DFT results

| Compound | Symmetry | Method | Gravimetric heat of formation (RPA, exothermic positive) [kJ/g] |
|---|---|---|---|
| orthorhombic ZrTiB4 | Immm | derived from the RPA on formation and cohesion (on PBEsol's orbitals) | 3.253 |
| B2 NiAl | Pm-3m | derived from the RPA on formation and cohesion (on PBEsol's orbitals) | 1.351 |
| ZrNbC2 | R-3m | derived from the RPA on formation and cohesion (on PBEsol's orbitals) | 1.613 |
| rhombohedral TiNbC2 | R-3m | derived from the RPA on formation and cohesion (on PBEsol's orbitals) | 1.934 |
| B20 nickel monosilicide | P2_13 | derived from the RPA on formation and cohesion (on PBEsol's orbitals) | 0.642 |
| B2 ScAl | Pm-3m | derived from the RPA on formation and cohesion (on PBEsol's orbitals) | 1.225 |
| orthorhombic Ni2Al | Pnma | derived from the RPA on formation and cohesion (on PBEsol's orbitals) | 0.918 |
| tetragonal YNi2Si2 | I4/mmm | derived from the RPA on formation and cohesion (on PBEsol's orbitals) | 1.509 |